DFT results

compound & space group & functional & N(E) within ~0.2 eV of E$_F$ [states/eV per atom] \\
\hline
HfSi$_2$ & P6$_2$22 & rMS-RPBEl & 0.346 \\